Calculated properties

cubic BAs (space group F$\bar{4}$3m, #216), S-on-As substitution (S$_{As}$), neutral, 1 unpaired electron, 1e20 defects/cm³, 300 K, relaxation-time approximation by r2SCAN + T-matrix and Boltzmann transport (remark: this method missed its lab check; leaves out scattering by the defect's spin or reorientation) -> phonon frequency f_50 at 50% of the accumulated κ$_{ph}$ 3.4 THz, phonon mean free path (MFP) at which cumulative κ reaches 50% of the total 230 nm
4H-SiC, Rh-on-C substitution (Rh$_{C}$), 4H polytype, quasi-cubic (k) C site, charge -1, Rh relaxed off the site, no free-carrier scattering, 1e20 defects/cm³, 300 K, relaxation-time approximation by HSE06 (partly with r2SCAN force constants) + T-matrix and Boltzmann transport (remark: the same calculation in r2SCAN missed its lab check on dopants that give free carriers; the defect's scattering is probably a little low; from a small supercell, whose images affect the defect strongly) -> phonon frequency f_50 at 50% of the accumulated κ$_{ph}$ 2.4 THz, phonon mean free path (MFP) at which cumulative κ reaches 50% of the total 1400 nm
C (space group Fd$\bar{3}$m, #227), interstitial Cu (Cu$_{i}$), charge -2, 1 unpaired electron, no free-carrier scattering, 1e20 defects/cm³, 300 K, relaxation-time approximation by PBEsol (partly with r2SCAN force constants) + T-matrix and Boltzmann transport (remark: the same calculation in r2SCAN missed its lab check on dopants that give free carriers; leaves out scattering by the defect's spin or reorientation; from a small supercell, whose images affect the defect strongly) -> phonon frequency f_50 at 50% of the accumulated κ$_{ph}$ 10 THz, phonon mean free path (MFP) at which cumulative κ reaches 50% of the total 87 nm
AlSb, Mo-on-Al substitution (Mo$_{Al}$), charge +1, 2 unpaired electrons, no free-carrier scattering, 1e20 defects/cm³, 300 K, relaxation-time approximation by PBEsol (partly with r2SCAN force constants) + T-matrix and Boltzmann transport (remark: the same calculation in r2SCAN missed its lab check on dopants that give free carriers; the defect's scattering is probably a little low; leaves out scattering by the defect's spin or reorientation) -> phonon frequency f_50 at 50% of the accumulated κ$_{ph}$ 1.0 THz, phonon mean free path (MFP) at which cumulative κ reaches 50% of the total 480 nm
GaSb, vacancy on Ga's site, charge -3, no free-carrier scattering, 1e20 defects/cm³, 300 K, relaxation-time approximation by r2SCAN + T-matrix and Boltzmann transport (remark: this method missed its lab check on dopants that give free carriers; the defect's scattering is probably a little low; a lower structure may have been missed; this charge state may not be the stable one) -> phonon frequency f_50 at 50% of the accumulated κ$_{ph}$ 0.90 THz, phonon mean free path (MFP) at which cumulative κ reaches 50% of the total 310 nm
beta-Ga$_2$O$_3$ (space group C2/m, #12), Ni-on-Ga substitution (Ni$_{Ga}$), octahedral Ga site, charge +1, no free-carrier scattering, 1e20 defects/cm³, 300 K, relaxation-time approximation by HSE06 (partly with r2SCAN force constants) + T-matrix and Boltzmann transport (remark: the same calculation in r2SCAN missed its lab check on dopants that give free carriers; the defect's scattering is probably a little low; the change in the bonds probably reaches beyond the atoms calculated) -> phonon frequency f_50 at 50% of the accumulated κ$_{ph}$ 2.2 THz, phonon mean free path (MFP) at which cumulative κ reaches 50% of the total 76 nm
c-In$_2$O$_3$, interstitial C (C$_{i}$), charge +4, no free-carrier scattering, 1e20 defects/cm³, 300 K, relaxation-time approximation by r2SCAN + T-matrix and Boltzmann transport (remark: this method missed its lab check on dopants that give free carriers; the defect's scattering is probably a little low) -> phonon frequency f_50 at 50% of the accumulated κ$_{ph}$ 1.2 THz, phonon mean free path (MFP) at which cumulative κ reaches 50% of the total 160 nm
GaInZnO$_4$ (space group R3m, #160), interstitial As (As$_{i}$), ordered model, charge +3, no free-carrier scattering, 1e20 defects/cm³, 300 K, relaxation-time approximation by PBEsol (partly with r2SCAN force constants) + T-matrix and Boltzmann transport (remark: the same calculation in r2SCAN missed its lab check on dopants that give free carriers; the defect's scattering is probably a little low; the real, disordered material conducts heat much less well; rough, as an atom is too loosely held to be harmonic) -> phonon frequency f_50 at 50% of the accumulated κ$_{ph}$ 1.3 THz, phonon mean free path (MFP) at which cumulative κ reaches 50% of the total 120 nm